| crystal | symmetry | system | theory | Voronoi atomic spin population ρ [electrons] |
|---|---|---|---|---|
| diamond cubic Si | Fd-3m | interstitial Fe, charge 0, spin 1, about Td symmetry, nucleus: Si with 4 Si at 2.36 Å, 6.09 Å from the atom with the most spin, mean of 24 alike | DD-PBE0 on HSE06 geometries | -0.001 |